Simulation summary

Within DFT-r2SCAN, GaGeO3 (space group P-31m) is found to have a net spin moment of 0.00 Bohr magnetons per atom.
Within DFT-r2SCAN, Be₉C₃N₂ (space group P2/m) is found to have a net spin moment of 0.00 Bohr magnetons per atom.
the copper antimonide Cu₅Sb₂ (space group R-3m) was studied in DFT-r2SCAN, where its net spin moment equals 0.00 Bohr magnetons per atom.
intermetallic Cu₂NiAl (space group Pmma) was studied in DFT-r2SCAN, where its net spin moment equals 0.00 Bohr magnetons per atom.
Within DFT-r2SCAN, the lutetium telluride LuTe₂ (space group Pnnm) is found to have a net spin moment of 0.00 Bohr magnetons per atom.
Within DFT-r2SCAN, the lanthanum lead germanide LaPbGe (space group Cmcm) is found to have a net spin moment of 0.00 Bohr magnetons per atom.
the yttrium iron germanide YFe₄Ge₂ (space group P4₂/mnm) was studied in DFT-r2SCAN, where its net spin moment equals 1.41 Bohr magnetons per atom.
Within DFT-r2SCAN, the scandium gallium oxide Sc₂GaO (space group P6₃/mmc) is found to have a net spin moment of 0.00 Bohr magnetons per atom.
the beryllium hafnium telluride BeHfTe (space group P-3m1) was studied in r2SCAN+rVV10, where its net spin moment equals 0.00 Bohr magnetons per atom.
Within DFT-r2SCAN, KSr7Ir4Ta4O24 (space group P-4) (remark: the magnetic order is undecided) is found to have a net spin moment of 0.02 Bohr magnetons per atom.
intermetallic Zr₆CuAu₂ (space group Fmmm) was studied in DFT-r2SCAN, where its net spin moment equals 0.00 Bohr magnetons per atom.
La3RhTe3 (space group I4132) was studied in r2SCAN+rVV10, where its net spin moment equals 0.00 Bohr magnetons per atom.
Mg2InSbO6 (space group R3) was studied in DFT-r2SCAN, where its net spin moment equals 0.00 Bohr magnetons per atom.
the cesium cadmium indium arsenide CsCdIn₂As₃ (space group P4₂/mmc) was studied in DFT-r2SCAN, where its net spin moment equals 0.00 Bohr magnetons per atom.
Within DFT-r2SCAN, Cu3MoAsSe3 (space group Cm) is found to have a net spin moment of 0.00 Bohr magnetons per atom.
Within DFT-r2SCAN, the tungsten nickel gallium carbide W₃NiGa₂C (space group Fd-3m) is found to have a net spin moment of 0.00 Bohr magnetons per atom.
wollastonite-2M (CaSiO₃) was studied in DFT-r2SCAN, where its net spin moment equals 0.00 Bohr magnetons per atom.
Within DFT-r2SCAN, Ta₃Cd₄SbO₁₄ (space group Pmma) is found to have a net spin moment of 0.00 Bohr magnetons per atom.
NiV2O4 (space group Imma) was studied in DFT-r2SCAN, where its net spin moment equals 0.29 Bohr magnetons per atom.
Sc8Zr28AuC32SCl6 (space group P3m1) was studied in DFT-r2SCAN, where its net spin moment equals 0.00 Bohr magnetons per atom.
Within r2SCAN+rVV10, AgNaCsSeCl (space group Cmc2₁) is found to have a net spin moment of 0.00 Bohr magnetons per atom.
Within r2SCANh, intermetallic Ho₃Ga₈ (space group Immm) (remark: 4f moments left out) is found to have a net spin moment of 0.00 Bohr magnetons per atom.
SnScSbO₆ (space group P4₂nm) was studied in DFT-r2SCAN, where its net spin moment equals 0.00 Bohr magnetons per atom.
Within DFT-r2SCAN, the hafnium zirconium silicide HfZr₂Si (space group P4₂/n) is found to have a net spin moment of 0.00 Bohr magnetons per atom.